[PBEsol+SOC] CsReF6 in R-3: magnetic moment per atom = 0.23 μB/atom